| crystal | space group | case | functional | enthalpy of formation [eV atom⁻¹] | experimental value |
|---|---|---|---|---|---|
| Ag2S | Cmcm | no spin | r2SCAN+rVV10 | -0.11 | Ag2S (P21/c): formation enthalpy -32.6 kJ/mol |
| Ba2RuO6 | Cm | - | r2SCAN meta-GGA | -1.93 | - |
| NiGaSbS4 | Pm | - | r2SCAN+rVV10 | -0.54 | - |
| Ti2RhCu2Ge2Si2 | P212121 | - | r2SCAN meta-GGA | -0.38 | - |
| Ti2RuO | P4/nmm | - | r2SCAN meta-GGA | -1.72 | - |
| MgPtIn | P63/mmc | - | r2SCAN meta-GGA | -0.63 | - |
| tetrapalladium sulfide | P-421c | - | r2SCAN meta-GGA | -0.22 | formation enthalpy -67 kJ/mol (298 K) |
| BaYNiO4 | C2/m | - | HSE06 hybrid DFT | -2.52 | - |
| Li3NiMnGaMo2O8 | C222 | - | r2SCAN+U | -1.97 | - |
| MgCd3Te4 | P-43m | - | r2SCAN+rVV10 | -0.64 | - |
| Sr2LaScO5 | P-421m | - | r2SCAN meta-GGA | -3.40 | - |
| SrCu3SbO5 | Pmmm | - | r2SCAN meta-GGA | -1.32 | - |